LDA on r2SCAN geometries run on SiC (space group P63mc), quadruple Shockley stacking fault (4,4) on (0001), 4H polytype, Zhdanov numbers counted towards the Si face finished: step in an electron's potential energy across the fault (going towards the cation face) = -0.250 eV